Calculated properties

At the HSE level, interstitial H in amorphous In-Ti oxide (In:Ti = 5:1) (155-atom sample no. 6, Fermi level at the conduction band minimum, against ½H2) (remark: a learned potential made the glass; the activation energy is too high, to judge by measurements on In-Ga-Zn oxides) shows an E_form,min + E_mig (long-range), charge +1 of 0.21 eV.
At the HISS level, interstitial H in amorphous In-Si-Zn-O with an In:Si:Zn atomic ratio of 3:1:2 (N = 145 atoms, sample 3, EF − E_CBM = 0, with respect to ½H2) (remark: a learned potential made the glass; the activation energy is too high, to judge by measurements on In-Ga-Zn oxides) shows an E_form,min + E_mig (long-range), charge +1 of 0.54 eV.
At the HSE level, interstitial H in amorphous InGaZnO4 (cooled at 3 K/ps) (mean over samples, Fermi level at the conduction band minimum, against ½H2) (remark: a learned potential made the glass; the activation energy is too high, to judge by measurements) shows an E_form,min + E_mig (long-range), charge +1 of 0.30 eV.
According to HSE06 (relaxed in HSE06), interstitial H in amorphous In-Al-Zn-O with an In:Al:Zn atomic ratio of 3:1:2 (N = 154 atoms, sample 1, EF − E_CBM = 0, with respect to ½H2) (remark: a learned potential made the glass; the activation energy is too high, to judge by measurements on In-Ga-Zn oxides) has an E_form,min + E_mig (long-range), charge +1 of 0.27 eV.
According to HSE, interstitial H in amorphous In-Ga-Zn-O with an In:Ga:Zn atomic ratio of 3:1:1 (N = 168 atoms, sample 3, EF − E_CBM = 0, with respect to ½H2) (remark: a learned potential made the glass; the activation energy is too high, to judge by measurements; corrected for the glass's own relaxation) has an E_form,min + E_mig (long-range), charge +1 of 0.00 eV.
According to DD-PBE0, H interstitial in amorphous Ga2O3 (N = 180 atoms, sample 3, EF − E_CBM = 0, with respect to ½H2) (remark: a learned potential made the glass; the activation energy is too high, to judge by measurements) has an E_form,min + E_mig (long-range), charge +1 of 1.36 eV.
According to r²SCAN, interstitial H in amorphous In-Ga-Zn oxide (In:Ga:Zn = 1:3:6) (154-atom sample no. 6, Fermi level at the conduction band minimum, against ½H2) (remark: a learned potential made the glass; the activation energy is too high, to judge by measurements) has an E_form,min + E_mig (long-range), charge +1 of 0.19 eV.
According to HSE06 (relaxed in HSE06), H_i defect in amorphous Sn-Zn oxide, cation ratio Sn:Zn = 1:2 (mean over samples, Fermi level at the conduction band minimum, against ½H2) (remark: a learned potential made the glass; the activation energy is too high, to judge by measurements on In-Ga-Zn oxides) has an E_form,min + E_mig (long-range), charge +1 of 0.20 eV.
According to DD-PBE0, interstitial H in amorphous In-Ga-Zn-O with an In:Ga:Zn atomic ratio of 1:3:2 (N = 168 atoms, sample 3, EF − E_CBM = 0, with respect to ½H2) (remark: a learned potential made the glass; the activation energy is too high, to judge by measurements) has an E_form,min + E_mig (long-range), charge +1 of 1.07 eV.
According to DD-PBE0, interstitial H in amorphous In-Sn-Zn-O with an In:Sn:Zn atomic ratio of 3:1:2 (N = 145 atoms, sample 2, EF − E_CBM = 0, with respect to ½H2) (remark: a learned potential made the glass; the activation energy is too high, to judge by measurements on In-Ga-Zn oxides) has an E_form,min + E_mig (long-range), charge +1 of 0.01 eV.
According to HSE, interstitial H in amorphous In-Zn oxide (In:Zn = 1:5) (150-atom sample no. 4, Fermi level at the conduction band minimum, against ½H2) (remark: a learned potential made the glass; the activation energy is too high, to judge by measurements) has an E_form,min + E_mig (long-range), charge +1 of -0.05 eV.
At the HSE level, interstitial H in amorphous In-Zn oxide (In:Zn = 1:1) (162-atom sample no. 1, Fermi level at the conduction band minimum, against ½H2) (remark: a learned potential made the glass; the activation energy is too high, to judge by measurements) shows an E_form,min + E_mig (long-range), charge +1 of -0.05 eV.
At the HSE level, interstitial H in amorphous In-Ga-Zn-O with an In:Ga:Zn atomic ratio of 1:4:1 (N = 174 atoms, sample 8, EF − E_CBM = 0, with respect to ½H2) (remark: a learned potential made the glass; the activation energy is too high, to judge by measurements) shows an E_form,min + E_mig (long-range), charge +1 of 0.79 eV.
At the HSE06 (relaxed in HSE06) level, H_i defect in amorphous In-Mg oxide, cation ratio In:Mg = 5:1 (N = 145 atoms, sample 6, EF − E_CBM = 0, with respect to ½H2) (remark: a learned potential made the glass; the activation energy is too high, to judge by measurements on In-Ga-Zn oxides) shows an E_form,min + E_mig (long-range), charge +1 of -0.12 eV.